First-principles data

r2SCAN+D3(BJ) gives WMoS2Se2 [P-6m2] (+1% uniaxial strain along [1-100], other dimensions held) a mean distance to the nearest neighbour of 2.469 Å, a shortest distance from Mo to its first shell of neighbours of 2.418 Å and a longest distance from Mo to its first shell of neighbours of 2.426 Å.
DFT (r2SCAN) gives TiMoN2 [P-6m2] (-1.5% biaxial strain in the (0001) plane, other dimensions held) a mean distance to the nearest neighbour of 2.106 Å, a shortest distance from Mo to its first shell of neighbours of 2.149 Å and a longest distance from Mo to its first shell of neighbours of 2.178 Å.
DFT-PBEsol gives Ga2Ni2N [P4/mmm, tetragonal] (constrained to the Ni2Fe2N lattice) a mean distance to the nearest neighbour of 2.003 Å and a mean distance from the Ga site to its 2 nearest neighbours of 1.854 Å.
rev-vdW-DF2 predicts that VMnN2Br2 [P-6m2, hexagonal] (+1.5% biaxial (0001) strain at constant perpendicular cell length) has a mean distance to the nearest neighbour of 2.133 Å, a shortest distance from Br to its first shell of neighbours of 2.617 Å and a longest distance from Br to its first shell of neighbours of 2.617 Å.
DFT-PBEsol gives Al2GaN3 [P3m1, trigonal] (+2% biaxial (11-20) strain at constant perpendicular cell length) a mean distance to the nearest neighbour of 1.926 Å, a shortest distance from N to its first shell of neighbours of 1.918 Å and a longest distance from N to its first shell of neighbours of 1.989 Å.
DFT-PBE predicts that ZnS [P3m1] (+4.5% shear strain between [1-100] and [11-20]) has a mean distance to the nearest neighbour of 2.348 Å, a shortest distance from Zn to its first shell of neighbours of 2.346 Å and a longest distance from Zn to its first shell of neighbours of 2.374 Å.
DFT-PBE predicts that RuOsAs4 [P2/m, monoclinic] (uniaxially strained by +1.5% along [001], zero transverse strain) has a mean distance to the nearest neighbour of 2.492 Å, a shortest distance from As to its first shell of neighbours of 2.492 Å and a longest distance from As to its first shell of neighbours of 2.540 Å.
DFT (LDA) predicts that ReMoO6 [P4/mmm] (remark: doubtful) has a mean distance to the nearest neighbour of 1.857 Å and a shortest distance from Re to its first shell of neighbours of 1.849 Å.
DFT-PBEsol gives SrGa2S4 (strontium gallium sulfide) [Cccm, orthorhombic] (constrained to the CaGa2S4 lattice) a mean distance to the nearest neighbour of 2.377 Å and a mean distance from the Sr site to its 8 nearest neighbours of 2.995 Å.
DFT-PBEsol predicts that VTiSiGe [Pm, monoclinic] (+1.6% biaxial (010) strain at constant perpendicular cell length) has a mean distance to the nearest neighbour of 2.526 Å, a shortest distance from Ge to its first shell of neighbours of 2.564 Å and a longest distance from Ge to its first shell of neighbours of 3.026 Å.
DFT-PBEsol predicts that ringwoodite (dimagnesium silicate) (uniaxially strained by -2.4% along [110], zero transverse strain) has a mean distance to the nearest neighbour of 1.771 Å, a shortest distance from Mg to its first shell of neighbours of 2.032 Å and a longest distance from Mg to its first shell of neighbours of 2.064 Å.
PBE+D3(BJ) gives SbB3N4 [Pmm2, orthorhombic] (constrained to the AlB3N4 lattice) a mean distance to the nearest neighbour of 1.489 Å and a mean distance from the Sb site to its 3 nearest neighbours of 1.823 Å.
DFT (r2SCAN) predicts that Mg3GaAlO6 [R3m] (+1.5% uniaxial strain along [0001], other dimensions held) has a mean distance to the nearest neighbour of 1.945 Å, a shortest distance from Al to its first shell of neighbours of 2.052 Å and a longest distance from Al to its first shell of neighbours of 2.052 Å.
DFT-PBE gives a sheet of Ti2S3Se (on the lattice of Hf2S3Se) a mean distance to the nearest neighbour of 2.433 Å, a height between the outermost atoms of 2.797 Å and a mean distance from the Ti site to its 6 nearest neighbours of 2.522 Å.
DFT (r2SCAN) gives SnPb2Si3Ge6 [P31m] (-2.4% biaxial strain in the (0001) plane, other dimensions held) a mean distance to the nearest neighbour of 2.483 Å, a shortest distance from Pb to its first shell of neighbours of 2.609 Å and a longest distance from Pb to its first shell of neighbours of 2.650 Å.
DFT-PBEsol predicts that WVO5 [I4mm, tetragonal] (constrained to the IrWO5 lattice) has a mean distance to the nearest neighbour of 1.844 Å and a mean distance from the V site to its 5 nearest neighbours of 1.860 Å.
DFT-PBE gives FeMnSe2 [P-3m1, trigonal] (uniaxially strained by -2.4% along [0001], zero transverse strain) a mean distance to the nearest neighbour of 2.501 Å, a shortest distance from Mn to its first shell of neighbours of 2.584 Å and a longest distance from Mn to its first shell of neighbours of 2.633 Å.
DFT-PBEsol gives GaAgSeTe [P3m1, trigonal] (constrained to the AuGaSeTe lattice) a mean distance to the nearest neighbour of 2.484 Å and a mean distance from the Ag site to its 4 nearest neighbours of 2.605 Å.
DFT-PBEsol predicts that a sheet of GaAsSe2Te (on the lattice of ScAsSe2Te) has a mean distance to the nearest neighbour of 2.679 Å, a height between the outermost atoms of 6.170 Å and a mean distance from the Ga site to its 6 nearest neighbours of 2.672 Å.
DFT-PBE gives Mg7V [I4/mmm] (+2.4% biaxial strain in the (110) plane, other dimensions held) a mean distance to the nearest neighbour of 3.147 Å, a shortest distance from Mg to its first shell of neighbours of 3.147 Å and a longest distance from Mg to its first shell of neighbours of 3.185 Å.
DFT (LDA) gives a nanosheet of VTeSe (constrained to the NbTeSe lattice) a mean distance to the nearest neighbour of 2.541 Å, a height between the outermost atoms of 3.198 Å and a mean distance from the V site to its 6 nearest neighbours of 2.580 Å.
DFT-PBE gives a nanosheet of Si3C5 (-1.6% equibiaxial in-plane strain) a mean distance to the nearest neighbour of 1.579 Å, a height between the outermost atoms of 3.267 Å, a shortest distance from C to its first shell of neighbours of 1.370 Å and a longest distance from C to its first shell of neighbours of 1.697 Å.
DFT-PBEsol predicts that ordered NiGe0.5Si0.5 [P21, monoclinic] (+2.4% biaxial (001) strain at constant perpendicular cell length) has a mean distance to the nearest neighbour of 2.388 Å, a shortest distance from Si to its first shell of neighbours of 2.356 Å and a longest distance from Si to its first shell of neighbours of 2.939 Å.
DFT-PBE gives MoHfO5 [I4mm, tetragonal] (constrained to the WMoO5 lattice) a mean distance to the nearest neighbour of 1.822 Å and a mean distance from the Hf site to its 5 nearest neighbours of 1.976 Å.
DFT-PBEsol gives a nanosheet of SnHfS2Se2 (constrained to the HfTiS2Se2 lattice) a mean distance to the nearest neighbour of 2.538 Å, a height between the outermost atoms of 3.247 Å and a mean distance from the Sn site to its 6 nearest neighbours of 2.611 Å.
DFT-PBE gives Co6WTa [P-6m2, hexagonal] (+2% biaxial (10-10) strain at constant perpendicular cell length) a mean distance to the nearest neighbour of 2.510 Å, a shortest distance from Ta to its first shell of neighbours of 2.577 Å and a longest distance from Ta to its first shell of neighbours of 2.626 Å.
DFT-PBEsol predicts that PbMnO3 [R3m, rhombohedral] (constrained to the MnSnO3 lattice) has a mean distance to the nearest neighbour of 1.947 Å and a mean distance from the Pb site to its 6 nearest neighbours of 2.612 Å.
DFT-PBEsol gives NiFe2Co [P3m1, trigonal] (constrained to the CoPd2Ni lattice) a mean distance to the nearest neighbour of 2.562 Å and a mean distance from the Fe site to its 12 nearest neighbours of 2.638 Å.
DFT-PBEsol predicts that ordered Hf0.5Zr0.5O2 [P-4m2, tetragonal] (applied [001]–[110] shear of +1.2%) has a mean distance to the nearest neighbour of 2.066 Å, a shortest distance from Hf to its first shell of neighbours of 2.060 Å and a longest distance from Hf to its first shell of neighbours of 2.063 Å.
DFT (LDA) predicts that a nanosheet of Pb2MgO3 has a mean distance to the nearest neighbour of 2.073 Å, a height between the outermost atoms of 2.566 Å, a lattice constant a of 5.579 Å, a lattice constant b of 16.52 Å and a mean distance from the Pb site to its 4 nearest neighbours of 2.301 Å.
DFT-PBE gives MnNaAsO4 [Pnma, orthorhombic] (applied [010]–[100] shear of +1.2%) (remark: not the ground state) a mean distance to the nearest neighbour of 1.866 Å, a shortest distance from As to its first shell of neighbours of 1.703 Å and a longest distance from As to its first shell of neighbours of 1.734 Å.
DFT-PBE predicts that Y2GaPb2As [Amm2] (on the lattice of Y2GaSn2As) has a mean distance to the nearest neighbour of 2.946 Å and a mean distance from the Pb site to its 10 nearest neighbours of 3.176 Å.